Simulation summary

formula & space group & system & functional & result \\
\hline
Pb2Sn2HgS5 & Cm & +1.5% biaxial strain in the (001) plane & hybrid DFT (HSE06) & unit-cell parameter a 7.470 Å; cell parameter along the b axis 4.270 Å; c-axis lattice parameter 16.60 Å; density ρ 6.353 g/cm^3; mean nearest-neighbour distance 2.634 Å; shortest S–neighbor distance in the first coordination shell 2.367 Å \\
tetragonal Al4BP5 & I-4m2 & - & hybrid DFT (HSE06) & cell volume per atom 18.5 Å3/atom \\
Na2SeS & P63mc & +1.6% biaxial strain in the (10-10) plane, other dimensions held & DFT (LDA) & reciprocal of the direction-averaged inverse hole effective mass 0.570 m₀; E_strain 1.562 meV atom⁻¹; half-trace of the in-plane stress tensor (compression negative) 1.024 GPa \\
rhombohedral NiLi2Mn2O6 & R3 & - & DFT-PBEsol & largest local spin magnetic moment μ_spin 2.660 μ_B \\